Computed values

According to r2SCAN+D3(BJ), Re2Nb2S7Te [Pm, no. 6] has a ΔE_f of -0.98 eV/atom.

According to PET-OMat-S (machine-learned potential), Mg5SnSe4Te2 [P3m1, no. 156] has a ΔE_f of -0.94 eV/atom.

At the r2SCAN-L level, SnSiP2 [I-42d] (remark: doubtful: it includes the strain energy of another functional's geometry) shows a ΔE_f of 0.05 eV/atom.

According to r2SCAN+D3(BJ), ReTiS3Se [R3m, no. 160] has a ΔE_f of -0.90 eV/atom.

According to SOGGA, SnCd3S3Se [P4/mmm, no. 123] (remark: doubtful: it includes the strain energy of another functional's geometry) has a ΔE_f of -0.47 eV/atom.

According to PET-MAD-S 1.6 (machine-learned potential), In3GaSb4 [I-42m] has a ΔE_f of -0.23 eV/atom.

According to rev-vdW-DF2, Ti3HfS8 [R-3m, no. 166] has a ΔE_f of -1.51 eV/atom.

At the hybrid DFT (HSE06) level, OsKO3 [Pm-3m, no. 221] shows a ΔE_f of -1.08 eV/atom.

At the DFT (LDA) level, Hg2CdMgSe4 [P3m1, no. 156] (remark: doubtful: it includes the strain energy of another functional's geometry) shows a ΔE_f of -0.54 eV/atom.

At the TM level, AlAuO2 [Pna2_1, no. 33] (remark: doubtful: it includes the strain energy of another functional's geometry) shows a ΔE_f of -1.69 eV/atom.

According to DFT (r2SCAN), Ca2CoPO6 [Fm-3m] has a ΔE_f of -2.36 eV/atom.

According to r2SCAN+rVV10, SnSi9C2 [P3m1, no. 156] has a ΔE_f of 0.65 eV/atom.

According to DFT (PBEsol), HgNaN3O6 [R3, no. 146] has a ΔE_f of -0.54 eV/atom.

At the MACE-MPA-0 (machine-learned potential) level, zinc orthostannate (Zn2SnO4) [C2/m, no. 12] shows a ΔE_f of -1.66 eV/atom.

At the rev-vdW-DF2 level, Hf6Sb2As [P-62m, no. 189] (remark: doubtful: it includes the strain energy of another functional's geometry) shows a ΔE_f of -0.52 eV/atom.

At the DFT (PBEsol) level, zinc zirconate (ZnZrO3) [Pnma, no. 62] shows a ΔE_f of -2.58 eV/atom.

According to hybrid DFT (HSE06), Ru8GaGe2 [Immm] has a ΔE_f of 0.04 eV/atom.

At the optPBE-vdW level, Pd2Pt7 [P-31m, no. 162] (remark: doubtful: it includes the strain energy of another functional's geometry) shows a ΔE_f of 0.00 eV/atom.

According to DFT (PBEsol), Ga2Pt2ScAg [P-3m1, no. 164] has a ΔE_f of -0.75 eV/atom.

According to hybrid DFT (HSE06), PtZnF6 [P-31c, no. 163] (remark: doubtful: it includes the strain energy of another functional's geometry) has a ΔE_f of -1.86 eV/atom.

At the DFT (r2SCAN) level, Pt4Cr [I4/m, no. 87] (remark: not the ground state; doubtful: it includes the strain energy of another functional's geometry) shows a ΔE_f of -0.17 eV/atom.

According to DFT (r2SCAN), Zn2Rh4HfSi [P4/mmm, no. 123] has a ΔE_f of -0.83 eV/atom.

According to WC, chalcopyrite cadmium germanium arsenide [I-42d, no. 122] has a ΔE_f of -0.05 eV/atom. Measurements on it find a formation enthalpy of -64.8 kJ/mol.

According to MS2, WMo2Si2C5 [P3m1] (remark: doubtful: it includes the strain energy of another functional's geometry) has a ΔE_f of 0.44 eV/atom.

According to DFT (LDA), FeBaTeO6 [P312, no. 149] (remark: doubtful: it includes the strain energy of another functional's geometry) has a ΔE_f of -1.96 eV/atom.

At the AM05 level, La5Ag4Sn [P4/mmm] (remark: doubtful: it includes the strain energy of another functional's geometry) shows a ΔE_f of -0.25 eV/atom.

At the PET-OMAD-S (machine-learned potential) level, Hg3PbS2Se2 [Pmm2, no. 25] (Amm2 order) shows a ΔE_f of -0.20 eV/atom.

At the DFT (r2SCAN) level, Nb6GaPb [Pm-3] shows a ΔE_f of -0.08 eV/atom.

According to hybrid DFT (HSE06), Al4Cu5Pt [P3m1, no. 156] (remark: doubtful: it includes the strain energy of another functional's geometry) has a ΔE_f of -0.05 eV/atom.

According to HSE06+D3(BJ), Ge4H11NO2Te [Pmn2_1, no. 31] (remark: doubtful: it includes the strain energy of another functional's geometry) has a ΔE_f of 0.03 eV/atom.

At the PET-MAD-S 1.6+D3(BJ) (machine-learned potential) level, C2H6Cl5SeTa [Cmc2_1, no. 36] shows a ΔE_f of -0.75 eV/atom.

At the hybrid DFT (HSE06) level, AlGa3NAs3 [R3m, no. 160] (remark: doubtful: it includes the strain energy of another functional's geometry) shows a ΔE_f of -0.27 eV/atom.